Calculated properties

W3MoS4Se2Te2 (P3m1) by rVV10 => calculated energy of the lowest unoccupied state relative to the highest occupied state 0.000 eV
monoclinic LiH₂N (C2/c, No. 15) by rVV10 => average electron effective mass 0.52 m_0
(100)-oriented orthorhombic PbSnS₂ surface (Pmmn, No. 59), slab thickness = 4.1 Å by PET-MAD-S 1.6 (machine-learned potential) => surface energy per unit area 0.17 J/m2
Mg5Ga2 (C2/c), Zn substituting for Ga, 1 in 8 by HSE06 => energy of substitution 0.39 eV
orthorhombic TiSi₃O₈ (Pmmm, No. 47) by HSE06 => calculated maximum gap around the Fermi energy 2.703 eV, calculated energy of the lowest unoccupied state relative to the highest occupied state 2.703 eV
tetragonal Ag₇Al (I4/mmm, No. 139) by HSEsol => calculated energy band gap 0.00 eV
(001)-oriented tetragonal VIr₂ surface (I4₁/amd, No. 141), slab thickness = 17.3 Å by PBEsol => total magnetic moment per atom 0.05 Bohr magnetons per atom
(101̄0)-oriented hexagonal Pd₂Bi surface (P6̄2m, No. 189), slab thickness = 20.0 Å by r2SCAN => avg. NN distance rNN 2.747 Å, film thickness t from the outermost nuclear positions 18.10 Å, shortest interatomic distance 2.668 Å
(110)-oriented tetragonal Co₅Pd surface (P4/mmm, No. 123), slab thickness = 5.4 Å by AM05 => calculated energy band gap 0.00 eV
tetragonal Mg₃Sc₂Ru (P4/mmm, No. 123) by r2SCAN => length of lattice vector a 3.245 Å, lattice constant c 11.91 Å
orthorhombic Sr₂AgCu₃Sb₄ (C222, No. 21), barium incorporated on the strontium sublattice (Ba(Sr)), on 1 of 6 sublattice sites by BEEF-vdW (remark: doubtful: it includes the strain energy of another functional's geometry) => energy of substitution -0.27 eV
(101̄0)-oriented hexagonal Ca₃IrIn₃Ge₂ surface (P6̄2m, No. 189), slab thickness = 12.6 Å by r2SCAN => surface energy per unit area 0.94 J/m2
(001)-oriented orthorhombic CaMgGe surface (Pnma, No. 62), slab thickness = 12.4 Å by HSEsol+SOC => calculated energy band gap 0.34 eV
tetragonal CrPt (P4/mmm, No. 123), neutral platinum-on-chromium antisite (Pt(Cr)), chromium-rich, 32 atoms/cell by MACE-MPA-0 (machine-learned potential) (remark: not the ground state) => formation energy E_f -0.07 eV
Zr6MoAg (C2/m) by r2SCAN+SOC (remark: doubtful: it includes the strain energy of another functional's geometry) => heat of formation 0.00 eV/atom
monoclinic RhPoAt (C2/m, No. 12), freestanding sheet, thickness of 2 layers by HSE06+D3(BJ) => E_vac − E_VBM 4.75 eV